Crystal & Functional & Work of separation [J/m^2] & Minimum distance across the interface d_min [Å] & Potential step due to the interface dipole [eV] \\
\hline
tetragonal CdZnTe2 (100) [zincblende (110)] grown on tetragonal KAgO (101) & r2SCAN+rVV10 & 0.49 & 1.89 & 1.60 \\